DFT results

HfWC2 [R-3m], -1% uniaxial strain along [1-100]; PBE; density of states within about 0.2 eV of the Fermi level: 0.279 states/eV per atom; mean Fermi velocity: 6.101 10⁵ m/s; energy relative to the unstrained cell: 1.739 meV/atom; uniaxial stress, positive in tension: -4.863 GPa
As₂Nb₃P₂Ta [Cm]; PBEsol; density of states within about 0.2 eV of the Fermi level: 0.168 states/eV per atom
InSSeTl [P4/mmm]; PBEsol; density of states within about 0.2 eV of the Fermi level: 0.502 states/eV per atom; mean Fermi velocity: 7.227 10⁵ m/s
B2 MgSc [Pm-3m], +1.6% uniaxial strain along [110], other dimensions held; r²SCAN; density of states within about 0.2 eV of the Fermi level: 1.073 states/eV per atom; mean Fermi velocity: 3.697 10⁵ m/s; energy relative to the unstrained cell: 1.992 meV/atom; uniaxial stress, positive in tension: 1.787 GPa